First-principles data

At the Boltzmann equation in r2SCAN level, AgCu2VSe4 (P-42m) (temperature: 300) shows a Tr(κL)/3 (r2SCAN, T = 300 K) of 3.6 W/m-K, a lowest directional κL at 300 K (r2SCAN, phonon BTE) of 2.62 W/m-K, a κL anisotropy (max/min) at 300 K from the r²SCAN phonon BTE of 1.54, an average phonon broadening relative to mode frequency at 300 K from the BTE with the r2SCAN functional of 2.20 % and a Wigner coherence term as a fraction of the total lattice thermal conductivity at 300 K (r2SCAN, Boltzmann transport) of 1.55 %. According to Boltzmann equation in r2SCAN, SrBe3O4 (P-62c, hexagonal) (temperature: 300) has a Tr(κL)/3 (r2SCAN, T = 300 K) of 9.11 W/m-K, a lowest directional κL at 300 K (r2SCAN, phonon BTE) of 8.84 W/m-K, a κL anisotropy (max/min) at 300 K from the r²SCAN phonon BTE of 1.05, a mean relative phonon linewidth at 300 K (r2SCAN) of 1.8 % and a Wigner coherence term as a fraction of the total lattice thermal conductivity at 300 K (r2SCAN, Boltzmann transport) of 5.21 %.